cubic diamond (carbon), B_i, minimum-energy configuration at every charge state | HSE06 (remark: a doubtful state) | hydrostatic strain-induced shift in formation energy for charge state q = 0 at ΔV/V = -1.5%: 501 meV | hydrostatic strain-induced shift in formation energy for charge state q = 0 at ΔV/V = +1.5%: -491 meV | change in defect formation energy at -2% biaxial strain in the (001) plane, most favorable orientation, charge state 0: 686 meV | change in defect formation energy at +2% biaxial strain in the (001) plane, most favorable orientation, charge state 0: -1466 meV | formation enthalpy change of the defect in charge state 0 with uniaxial loading along [110] to -1% strain, preferred orientation: 148 meV | formation enthalpy change of the defect in charge state 0 with uniaxial loading along [110] to +1% strain, preferred orientation: -499 meV
tungsten [Im-3m, cubic], S_W | PBEsol (remark: this method missed its lab check) | hydrostatic strain-induced shift in formation energy at ΔV/V = -1.5%: -64 meV | hydrostatic strain-induced shift in formation energy at ΔV/V = +1.5%: 43 meV | ΔEf at -2% biaxial strain in the (110) plane, lowest-energy defect orientation: -174 meV | ΔEf at +2% biaxial strain in the (110) plane, lowest-energy defect orientation: -18 meV | formation energy at -1% strain under [100] uniaxial stress relative to the unstrained crystal, energetically most favourable orientation: -32 meV | formation energy at +1% strain under [100] uniaxial stress relative to the unstrained crystal, energetically most favourable orientation: 3 meV
beta-Ga2O3 [C2/m], Li on Ga's site next to a vacancy of O, in its lowest form at each charge | HSE06 (remark: the supercell may bias an open shell's anisotropy; not checked against measurements) | E_f(strained) − E_f(unstrained) for q = +1 at EF = E_VBM, hydrostatic ΔV/V0 = -1.5%: 49 meV | E_f(strained) − E_f(unstrained) for q = +1 at EF = E_VBM, hydrostatic ΔV/V0 = +1.5%: -62 meV | ΔE_form (-2% biaxial strain, (001) plane, q = +1, EF at VBM): 99 meV | ΔE_form (+2% biaxial strain, (001) plane, q = +1, EF at VBM): -116 meV | strain-induced shift in formation energy for charge state q = +1 with EF at the valence band maximum, uniaxial stress along [100], ε = -1%: -2 meV | strain-induced shift in formation energy for charge state q = +1 with EF at the valence band maximum, uniaxial stress along [100], ε = +1%: -4 meV
4H-SiC [P63mc], F on C's site next to a vacancy of Si, in its lowest form at each charge | HSE06 (remark: not checked against measurements) | hydrostatic strain-induced shift in formation energy for charge state q = 0 at ΔV/V = -1.5%: 69 meV | hydrostatic strain-induced shift in formation energy for charge state q = 0 at ΔV/V = +1.5%: -87 meV | change in defect formation energy at -2% biaxial strain in the (001) plane for charge state 0: 20 meV | formation enthalpy change of the defect in charge state 0 with uniaxial loading along [100] to -1% strain, preferred orientation: -28 meV | formation enthalpy change of the defect in charge state 0 with uniaxial loading along [100] to +1% strain, preferred orientation: -55 meV
IGZO [P2/m, monoclinic], Ti_Ga, cations ordered, energetically most favourable configuration at each charge | HSE06 (remark: not checked against measurements) | E_f(strained) − E_f(unstrained) for q = +1 at EF = E_VBM, hydrostatic ΔV/V0 = -1.5%: 68 meV | E_f(strained) − E_f(unstrained) for q = +1 at EF = E_VBM, hydrostatic ΔV/V0 = +1.5%: -64 meV | ΔE_form (-2% biaxial strain, (001) plane, q = +1, EF at VBM): -134 meV | ΔE_form (+2% biaxial strain, (001) plane, q = +1, EF at VBM): 149 meV | strain-induced shift in formation energy for charge state q = +1 with EF at the valence band maximum, uniaxial stress along [100], ε = -1%: -20 meV | strain-induced shift in formation energy for charge state q = +1 with EF at the valence band maximum, uniaxial stress along [100], ε = +1%: 19 meV
zirconium silicate [I41/amd, tetragonal], H_i, minimum-energy configuration at every charge state | HSE06 (remark: not checked against measurements) | E_f(strained) − E_f(unstrained) for q = -1 at EF = E_VBM, hydrostatic ΔV/V0 = -1.5%: 58 meV | E_f(strained) − E_f(unstrained) for q = -1 at EF = E_VBM, hydrostatic ΔV/V0 = +1.5%: -61 meV | ΔE_form (-2% biaxial strain, (001) plane, q = -1, EF at VBM): -44 meV | ΔE_form (+2% biaxial strain, (001) plane, q = -1, EF at VBM): 29 meV | ΔE_form (-1% strain, uniaxial stress ∥ [100], q = -1, EF at VBM, most stable orientation): -32 meV | ΔE_form (+1% strain, uniaxial stress ∥ [100], q = -1, EF at VBM, most stable orientation): -12 meV
wurtzite gallium nitride [P63mc, hexagonal], Ge_Ga–F_i center, minimum-energy configuration at every charge state | HSE06 (remark: the pair may not be bound; not checked against measurements) | E_f(strained) − E_f(unstrained) for q = +2 at EF = E_VBM, hydrostatic ΔV/V0 = -1.5%: 218 meV | E_f(strained) − E_f(unstrained) for q = +2 at EF = E_VBM, hydrostatic ΔV/V0 = +1.5%: -211 meV | ΔE_form (-2% biaxial strain, (001) plane, q = +2, EF at VBM): 292 meV | ΔE_form (+2% biaxial strain, (001) plane, q = +2, EF at VBM): -33 meV | ΔE_form (-1% strain, uniaxial stress ∥ [100], q = +2, EF at VBM, most stable orientation): 111 meV | ΔE_form (+1% strain, uniaxial stress ∥ [100], q = +2, EF at VBM, most stable orientation): 9 meV
HfO2 [Pca21], interstitial H next to interstitial O, in its lowest form at each charge | HSE06 (remark: not checked against measurements) | E_f(strained) − E_f(unstrained) for q = -3 at EF = E_VBM, hydrostatic ΔV/V0 = -1.5%: 231 meV | E_f(strained) − E_f(unstrained) for q = -3 at EF = E_VBM, hydrostatic ΔV/V0 = +1.5%: -221 meV | ΔE_form (-2% biaxial strain, (001) plane, q = -3, EF at VBM): 74 meV | ΔE_form (+2% biaxial strain, (001) plane, q = -3, EF at VBM): -272 meV | strain-induced shift in formation energy for charge state q = -3 with EF at the valence band maximum, uniaxial stress along [100], ε = -1%: -61 meV | strain-induced shift in formation energy for charge state q = -3 with EF at the valence band maximum, uniaxial stress along [100], ε = +1%: 42 meV
zinc-blende gallium phosphide, O_P–H_i center, minimum-energy configuration at every charge state | HSE06 (remark: not checked against measurements) | hydrostatic strain-induced shift in formation energy for charge state q = 0 at ΔV/V = -1.5%: -65 meV | hydrostatic strain-induced shift in formation energy for charge state q = 0 at ΔV/V = +1.5%: 60 meV | formation enthalpy change of the defect in charge state 0 with uniaxial loading along [110] to -1% strain, preferred orientation: -92 meV | formation enthalpy change of the defect in charge state 0 with uniaxial loading along [110] to +1% strain, preferred orientation: -51 meV
B2 ruthenium aluminide, Ga_Ru | PBEsol (remark: not checked against measurements) | hydrostatic strain-induced shift in formation energy at ΔV/V = -1.5%: 57 meV | hydrostatic strain-induced shift in formation energy at ΔV/V = +1.5%: -60 meV | ΔEf at -2% biaxial strain in the (001) plane: 49 meV | ΔEf at +2% biaxial strain in the (001) plane: -107 meV | strain-induced shift in formation energy, uniaxial stress along [100], ε = -1%: 10 meV | strain-induced shift in formation energy, uniaxial stress along [100], ε = +1%: -17 meV
diamond-cubic Ge [Fd-3m], interstitial Ge, in its lowest form at each charge | HSE06 | hydrostatic strain-induced shift in formation energy for charge state q = 0 at ΔV/V = -1.5%: 162 meV | hydrostatic strain-induced shift in formation energy for charge state q = 0 at ΔV/V = +1.5%: -157 meV | change in defect formation energy at -2% biaxial strain in the (001) plane, most favorable orientation, charge state 0: 244 meV | change in defect formation energy at +2% biaxial strain in the (001) plane, most favorable orientation, charge state 0: -338 meV | formation enthalpy change of the defect in charge state 0 with uniaxial loading along [110] to -1% strain, preferred orientation: 39 meV | formation enthalpy change of the defect in charge state 0 with uniaxial loading along [110] to +1% strain, preferred orientation: -120 meV
w-aluminum nitride, Y_Al–H_i center, minimum-energy configuration at every charge state | HSE06 (remark: not checked against measurements) | E_f(strained) − E_f(unstrained) for q = +1 at EF = E_VBM, hydrostatic ΔV/V0 = -1.5%: 281 meV | E_f(strained) − E_f(unstrained) for q = +1 at EF = E_VBM, hydrostatic ΔV/V0 = +1.5%: -273 meV | ΔE_form (-2% biaxial strain, (001) plane, q = +1, EF at VBM): 456 meV | ΔE_form (+2% biaxial strain, (001) plane, q = +1, EF at VBM): -461 meV | ΔE_form (-1% strain, uniaxial stress ∥ [100], q = +1, EF at VBM, most stable orientation): 71 meV | ΔE_form (+1% strain, uniaxial stress ∥ [100], q = +1, EF at VBM, most stable orientation): -84 meV